First-principles data

Formula & Case & Theory & Remark & Result \\
\hline
CH$_2$CHCHCH$_2$* + O* -> CH$_2$CHCCH$_2$* + OH* on Ir (111) & - & harmonic transition-state theory on optB88-vdW//rev-vdW-DF2 & the same calculation in rev-vdW-DF2 missed its lab check on barriers; a lower path, on which other bonds change too, may exist & log10 of the forward rate constant in s⁻¹ (200 °C, per site at unit coverages) -2.9; log10 of the forward rate constant in s⁻¹ (300 °C, per site at unit coverages) -0.1; log10 of the forward rate constant in s⁻¹ (400 °C, per site at unit coverages) 1.9; log10 of the backward rate constant in s⁻¹ (300 °C, per site at unit coverages) -0.6 \\
reaction Ir(Cp)* → Ir* + (Cp)* on Al/Ir-terminated IrAl(110) & - & harmonic transition-state theory on rev-vdW-DF2 & this method missed its lab check on barriers; DFT didn't follow the whole path & log10 of the forward rate constant in s⁻¹ (200 °C) -3.8; log10 of the forward rate constant in s⁻¹ (300 °C) -1.0; log10 of the forward rate constant in s⁻¹ (400 °C) 0.9; log10 of the backward rate constant in s⁻¹ (300 °C, per site at unit coverages) 8.7 \\
the reaction CH2NH2* → CHNH2* + H* on Mo(321) & - & harmonic transition-state theory on rev-vdW-DF2 & this method missed its lab check on barriers & log10 of the forward rate constant in s⁻¹ (200 °C) 6.1; log10 of the forward rate constant in s⁻¹ (300 °C) 7.2; log10 of the forward rate constant in s⁻¹ (400 °C) 8.0; log10 of the backward rate constant in s⁻¹ (300 °C, per site at unit coverages) 5.1 \\
reaction Al(hfac)(CH3)* → Al(CH3)* + hfac* on Ru(0001) & hfac: hexafluoroacetylacetonate & harmonic transition-state theory on r2SCAN+rVV10//rev-vdW-DF2 & the same calculation in rev-vdW-DF2 missed its lab check on barriers & log10 of the forward rate constant in s⁻¹ (200 °C) -0.2; log10 of the forward rate constant in s⁻¹ (300 °C) 2.2; log10 of the forward rate constant in s⁻¹ (400 °C) 3.9; log10 of the backward rate constant in s⁻¹ (300 °C, per site at unit coverages) 10.4 \\
CH$_2$CH* → CH$_2$* + CH* on Co(0001) & - & harmonic transition-state theory on r2SCAN+rVV10//rev-vdW-DF2 & the same calculation in rev-vdW-DF2 missed its lab check on barriers & log10 of the forward rate constant in s⁻¹ (200 °C) 4.2; log10 of the forward rate constant in s⁻¹ (300 °C) 5.7; log10 of the forward rate constant in s⁻¹ (400 °C) 6.8; log10 of the backward rate constant in s⁻¹ (300 °C, per site at unit coverages) 8.8 \\
SiH$_3$SiH$_2$SiH$_2$* → SiH$_3$SiH$_2$* + SiH$_2$* on Si-terminated C54-TiSi$_2$(111) & - & harmonic transition-state theory on r2SCAN+rVV10//rev-vdW-DF2 & the same calculation in rev-vdW-DF2 missed its lab check on barriers & log10 of the forward rate constant in s⁻¹ (200 °C) 6.6; log10 of the forward rate constant in s⁻¹ (300 °C) 7.8; log10 of the forward rate constant in s⁻¹ (400 °C) 8.6; log10 of the backward rate constant in s⁻¹ (300 °C, per site at unit coverages) 6.4 \\
reaction TiCpCl2* + Al(CH3)2Cl2* → Ti(CH3)CpCl2* + Al(CH3)Cl2* on Al-terminated Al3Ti(110) & - & harmonic transition-state theory on RPBE//rev-vdW-DF2 & only an estimate, as no saddle converged; further bonds break past the saddle & log10 of the forward rate constant in s⁻¹ (200 °C, per site at unit coverages) -11.6; log10 of the forward rate constant in s⁻¹ (300 °C, per site at unit coverages) -7.5; log10 of the forward rate constant in s⁻¹ (400 °C, per site at unit coverages) -4.7; log10 of the backward rate constant in s⁻¹ (300 °C, per site at unit coverages) 0.7 \\
reaction AlH2(Me-amd)* → AlH(Me-amd)* + H* on Al/Ni-terminated NiAl(110) & Me-amd: N,N'-dimethylacetamidinate & harmonic transition-state theory on r2SCAN+rVV10//rev-vdW-DF2 & the same calculation in rev-vdW-DF2 missed its lab check on barriers & log10 of the forward rate constant in s⁻¹ (200 °C) 12.7; log10 of the forward rate constant in s⁻¹ (300 °C) 12.7; log10 of the forward rate constant in s⁻¹ (400 °C) 12.8; log10 of the backward rate constant in s⁻¹ (300 °C, per site at unit coverages) 10.9; log10 of the reaction probability per collision from the gas (300 °C) 0.0 \\
reaction Al(acac)(CH3)* → Al(acac)* + CH3* on Ni(111) & acac: acetylacetonate & harmonic transition-state theory on optB88-vdW//rev-vdW-DF2 & the same calculation in rev-vdW-DF2 missed its lab check on barriers; the barrier may be too low, as DFT didn't follow the whole path & log10 of the forward rate constant in s⁻¹ (200 °C) 2.5; log10 of the forward rate constant in s⁻¹ (300 °C) 4.2; log10 of the forward rate constant in s⁻¹ (400 °C) 5.4; log10 of the backward rate constant in s⁻¹ (300 °C, per site at unit coverages) 4.0 \\
reaction Ti(CH3CH(CH3)OH)N* → TiN* + CH3CH(CH3)OH* on N/Ti-terminated TiN(100) & - & harmonic transition-state theory on r2SCAN+rVV10//rev-vdW-DF2 & the same calculation in rev-vdW-DF2 missed its lab check on barriers & log10 of the forward rate constant in s⁻¹ (200 °C) 7.2; log10 of the forward rate constant in s⁻¹ (300 °C) 8.1; log10 of the forward rate constant in s⁻¹ (400 °C) 8.7; log10 of the backward rate constant in s⁻¹ (300 °C, per site at unit coverages) 12.1 \\
decomposition of surface-bound CH$_2$CH to surface-bound CH$_2$ and CH on silicon-terminated Mo$_3$Si(110) & - & harmonic transition-state theory on RPBE//rev-vdW-DF2 & - & log10 of the forward rate constant in s⁻¹ (200 °C) 0.4; log10 of the forward rate constant in s⁻¹ (300 °C) 2.6; log10 of the forward rate constant in s⁻¹ (400 °C) 4.1; log10 of the backward rate constant in s⁻¹ (300 °C, per site at unit coverages) 5.5 \\
surface reaction SiFI_ads → SiI_ads + F_ads on NiSi(010) terminated by both Ni and Si atoms (axis convention b < a < c) & - & harmonic transition-state theory on rev-vdW-DF2 & this method missed its lab check on barriers; a much lower path may exist & log10 of the forward rate constant in s⁻¹ (200 °C) 0.3; log10 of the forward rate constant in s⁻¹ (300 °C) 2.5; log10 of the forward rate constant in s⁻¹ (400 °C) 4.0; log10 of the backward rate constant in s⁻¹ (300 °C, per site at unit coverages) 1.0 \\